Computed values

A Ga-site vacancy (V$_{\mathrm{Ga}}$) in cubic GaAs (charge -2, spin 1/2, about C3v symmetry, nucleus: As with 4 Ga at 2.45 to 2.48 Å, 4.03 Å from the atom with the most spin, mean of 3 alike) was studied in HSE (remark: sensitive to the k-mesh; the isotropic part lacks core polarization; in a test radical the isotropic part was over 25% off the all-electron value), where its arsenic-75 hyperfine tensor eigenvalue with the smallest absolute value equals 10.2 MHz, its intermediate-magnitude principal value of the ⁷⁵As hyperfine tensor equals 11.2 MHz and its largest-magnitude principal value of the ⁷⁵As hyperfine tensor equals 61.9 MHz.